Computed values

bare (001) face of tetragonal W2N adopting the β-Mo2N structure, ordered monolayer of the phosphonic acid C6H7O3P (R-PO(OH)2 → RPO3H* + ½ H2, R = phenyl), 3.64 molecules per square nanometre, with 2 in the computational cell by rev-vdW-DF2 (remark: this kind of calculation missed its lab check) → ML thickness (top atom of uncoated substrate to top atom of film, leaving out H) 6.7 angstrom
clean TiN(100) surface, ordered monolayer of the alcohol C8H18O (R-OH → RO* + ½ H2, R = octyl), 4.48 molecules per square nanometre, with 2 in the computational cell by rev-vdW-DF2 (remark: this kind of calculation missed its lab check) → ML thickness (top atom of uncoated substrate to top atom of film, leaving out H) 9.5 angstrom
bare Ru(0001) surface, ordered monolayer of the thiol C6HF5S (R-SH → RS* + ½ H2, R = pentafluorophenyl), 3.17 molecules per square nanometre, with 2 in the computational cell by rev-vdW-DF2 (remark: this kind of calculation missed its lab check; a ring has leant over, and binds through its carbons) → ML thickness (top atom of uncoated substrate to top atom of film, leaving out H) 5.9 angstrom
bare MgO(100), ordered monolayer of the amine C10H6F17N (R-NH2 → RNH2*, R = 1H,1H,2H,2H-perfluorodecyl), 3.79 molecules per nm², 2 per cell by rev-vdW-DF2 (remark: this kind of calculation missed its lab check) → ML thickness (top atom of uncoated substrate to top atom of film, leaving out H) 14.8 angstrom